Simulation summary

According to MACE-MPA-0+D3(BJ) (machine-learned potential), lithium bismuth titanium oxide (LiBiTi$_2$O$_6$) (space group P4mm) has a lowest Γ-point phonon frequency excluding acoustic modes (imaginary reported as negative) of 59.54 1/cm.
At the HSE06 level, spinel magnesium indium selenide shows a lowest Γ-point phonon frequency excluding acoustic modes (imaginary reported as negative) of 42.06 1/cm.
At the HSE06 level, manganese hafnium fluoride (MnHfF$_6$) (space group R$\bar{3}$) shows a lowest Γ-point phonon frequency excluding acoustic modes (imaginary reported as negative) of 27.43 1/cm.
According to r2SCAN, Sr2Se3 (space group I41md) (at 1 GPa) has a lowest Γ-point phonon frequency excluding acoustic modes (imaginary reported as negative) of 19.54 1/cm.
At the PBEsol level, the Zr-Ir-Ag-Al compound Zr$_3$Ir$_2$AgAl$_3$ (space group P$\bar{6}$2m) shows a lowest Γ-point phonon frequency excluding acoustic modes (imaginary reported as negative) of 108.2 1/cm.
According to PBEsol, titanium ruthenium boride (Ti$_2$Ru$_6$B) (space group Fm$\bar{3}$m) has a lowest Γ-point phonon frequency excluding acoustic modes (imaginary reported as negative) of 95.80 1/cm, a λ of 1.473 and an electron mean free path at 300 K of 2.060 nm.
According to PBEsol, Sc3AlPb (space group Pm-3m) has a lowest Γ-point phonon frequency excluding acoustic modes (imaginary reported as negative) of 25.45 1/cm.
According to PET-OMAD-S (machine-learned potential), Ag$_2$Te (silver telluride) (space group P6$_3$/mmc) has a lowest Γ-point phonon frequency excluding acoustic modes (imaginary reported as negative) of 22.00 1/cm.
At the PET-MAD-S 1.6 (machine-learned potential) level, Hf$_2$Ti$_2$CN$_3$ (space group Pmmm) shows a lowest Γ-point phonon frequency excluding acoustic modes (imaginary reported as negative) of 106.6 1/cm.
At the r2SCAN level, barium zirconium lead oxide (Ba$_4$Zr$_3$PbO$_{12}$) (space group Im$\bar{3}$m) ([111] axis strained uniaxially by -1.6%) shows a lowest Γ-point phonon frequency excluding acoustic modes (imaginary reported as negative) of 45.51 1/cm.
According to PBEsol, Na$_2$YAuI$_5$Br (space group P1) has a lowest Γ-point phonon frequency excluding acoustic modes (imaginary reported as negative) of 25.04 1/cm, an ε$_∞$ (isotropic average) of 4.303 and an isotropically averaged refractive index n(λ → ∞) of 2.075.
At the PBEsol level, magnesium tin telluride (MgSnTe$_2$) (space group R$\bar{3}$m) (1 GPa) shows a lowest Γ-point phonon frequency excluding acoustic modes (imaginary reported as negative) of 51.77 1/cm.
At the HSE06 level, strontium calcium scandium oxide (SrCaSc$_4$O$_8$) (space group F$\bar{4}$3m) (+0.75% biaxial strain parallel to (110)) shows a lowest Γ-point phonon frequency excluding acoustic modes (imaginary reported as negative) of 155.8 1/cm.
According to PBEsol, Ba$_2$ZnO$_2$Cl$_2$ (space group C2/m) has a lowest Γ-point phonon frequency excluding acoustic modes (imaginary reported as negative) of 77.18 1/cm, an ε$_∞$ (isotropic average) of 3.607 and an isotropically averaged refractive index n(λ → ∞) of 1.899.
At the HSEsol level, VGeAs (space group I4mm) shows a lowest Γ-point phonon frequency excluding acoustic modes (imaginary reported as negative) of 179.7 1/cm.
According to r2SCAN, Ta$_2$N (ditantalum nitride) (space group P6$_3$/mmc) has a lowest Γ-point phonon frequency excluding acoustic modes (imaginary reported as negative) of 34.05 1/cm.